Simulation summary

We ran r²SCAN+rVV10 on monoclinic (P21/c) Hf0.75Zr0.25O2 with Gd on 12.5% of the cation sites and compensating vacancies on 3.12% of the O sites (stress-free, one quasi-random Hf21Zr7Gd4O62 cell) (remark: not checked against measurements) and found that its isotropic aggregate bulk modulus, (K_V + K_R)/2 is 187 GPa and its G_H is 90 GPa.
We ran r²SCAN+rVV10 on cation-codoped polar orthorhombic Hf0.5Zr0.5O2 containing La (6.25% of cation sites) and W (3.12% of cation sites) (fully relaxed, single Zr15Hf14La2WO64 SQS) (remark: not checked against measurements) and found that its isotropic aggregate bulk modulus, (K_V + K_R)/2 is 199 GPa and its G_H is 102 GPa.
When polar Pca2₁ ZrO2 with cation-site La and anion-site Cl fractions of 6.25% and 3.12% respectively (fully relaxed, single Zr30La2O62Cl2 SQS) is calculated with DFT (PBEsol) (remark: not checked against measurements), the isotropic aggregate bulk modulus, (K_V + K_R)/2 is 182 GPa and the G_H is 92 GPa.
When cation-codoped polar orthorhombic HfO2 containing Sr (6.25% of cation sites) and Nb (12.5% of cation sites) (fully relaxed, single Hf26Nb4Sr2O64 SQS) is calculated with DFT-LDA (remark: not checked against measurements), the isotropic aggregate bulk modulus, (K_V + K_R)/2 is 220 GPa and the G_H is 105 GPa.